First-principles data

* MoTaTiB$_6$ (P$\bar{6}$m2): r2SCAN net magnetic moment μ 0.00 μB per atom
* In$_5$Hg$_5$Sb$_6$Te$_4$ (P$\bar{4}$m2): PBE net magnetic moment μ 0.00 μB per atom